Formula & Symmetry & Case & Method & E$_{vac}$ − E$_{F}$ [eV] \\
\hline
Pd$_{2}$P & Cmc2$_{1}$ & (010) face, film 8.3 angstroms in thickness & r2SCAN & 5.10 \\
BaRu$_{2}$BP & I4mm & (100) face, film 6.0 angstroms in thickness & TM & 3.70 \\